Computed values

1. hexagonal Sc3PdGa3Si2 (scandium palladium gallium silicide) (P-62m): DFT (r2SCAN) absorption of a small sphere in water (400 to 700 nm) 11 μm²/μm³, absorption of a small sphere in water (700 to 1350 nm) 4.4 μm²/μm³
2. tetragonal Ca3Zn2In intermetallic (P4/mmm): DFT (r2SCAN) absorption of a small sphere in water (400 to 700 nm) 28 μm²/μm³, absorption of a small sphere in water (700 to 1350 nm) 7.3 μm²/μm³
3. tetragonal CaRu2Zn2B (calcium ruthenium zinc boride) (P4/mmm): DFT (r2SCAN) absorption of a small sphere in water (400 to 700 nm) 16 μm²/μm³, absorption of a small sphere in water (700 to 1350 nm) 9.2 μm²/μm³
4. Sr2MgAg3 (Fmmm): DFT (r2SCAN) absorption of a small sphere in water (400 to 700 nm) 34 μm²/μm³, absorption of a small sphere in water (700 to 1350 nm) 7.1 μm²/μm³
5. tetragonal Ca3Mg2In intermetallic (P4/mmm): DFT (r2SCAN) absorption of a small sphere in water (400 to 700 nm) 30 μm²/μm³, absorption of a small sphere in water (700 to 1350 nm) 7.8 μm²/μm³
6. Ti5Sn3B (P63/mcm): DFT (r2SCAN) absorption of a small sphere in water (400 to 700 nm) 15 μm²/μm³, absorption of a small sphere in water (700 to 1350 nm) 4.8 μm²/μm³
7. tetragonal Ti5PdZn2 intermetallic (I4/mmm): DFT (r2SCAN) absorption of a small sphere in water (400 to 700 nm) 15 μm²/μm³, absorption of a small sphere in water (700 to 1350 nm) 4.8 μm²/μm³
8. orthorhombic Sr3Pd3In intermetallic (Cmcm): DFT (r2SCAN) absorption of a small sphere in water (400 to 700 nm) 32 μm²/μm³, absorption of a small sphere in water (700 to 1350 nm) 7.2 μm²/μm³